First-principles data

crystal, symmetry, system, method, remark, highest optical phonon frequency at Γ [1/cm]
rhombohedral ZnBa3Se4, No. 167, -, MACE-MPA-0 (machine-learned potential), without LO-TO splitting, 229
tetragonal Sn2Pt2Y, No. 139, -, PET-OMat-S (machine-learned potential), without LO-TO splitting, 213
cubic InSn3N, No. 221, -, PET-OMAD-S (machine-learned potential), without LO-TO splitting, 109
tetragonal Ni2Co3, No. 123, -, MEAM (force field), without LO-TO splitting, 305
tetragonal Cu2La3, No. 139, -, DFT-HSE06, without LO-TO splitting, 111
cubic GaZnAgPd, No. 216, -, DFT-PBEsol, without LO-TO splitting, 164
cubic AgPd2Mg, No. 216, -, optB88-vdW, without LO-TO splitting, 249
cubic V3Ge, No. 223, with the lattice vectors of V3Sn, PET-OMat-S (machine-learned potential), without LO-TO splitting, 198
orthorhombic RhHf3, No. 63, -, DFT-PBEsol, without LO-TO splitting, 161
tetragonal ZnCu2Ba2O2S2, No. 139, -, DFT-PBEsol, without LO-TO splitting, 477
trigonal Al4In2P3Sb3, No. 156, -, PET-OMAD-S (machine-learned potential), without LO-TO splitting, 424
trigonal Al3In3N2As4, No. 156, -, MACE-MPA-0 (machine-learned potential), without LO-TO splitting, 675